formula	space group	case	theory	result
KFeCr2O8	C2/m, no. 12	-	r2SCAN+U	capacity on filling it with K 73 mAh/g; size of the change of volume for each K atom added 14.8 Å³; mean voltage of filling it with K 2.95 V
KFe4O7	P312, no. 149	element: K	derived from the filling of voids (a learned potential's choice of filling)	capacity on filling it with K 65 mAh/g